Formula; Symmetry; Functional; Volume [Å³ per atom]
SrRhSi3; #107; DFT-r2SCAN; 18.1